As2 In5 N1 P2 [R3m, #160] by revTPSS → theoretical bandgap 0.00 eV